DFT results

crystal, space group, functional, result
Ra2AcBiO6, "R-3, rhombohedral", r2SCAN shifted to the HSE06 gap, refractive index at 589 nm (across c) 2.11; refractive index at 589 nm (along c) 2.08
Ca3AlSb3, "Pnma, orthorhombic", r2SCAN+rVV10, nearest neighbours (Al–Sb) 2.70 Å; nearest neighbours (Ca–Sb) 3.11 Å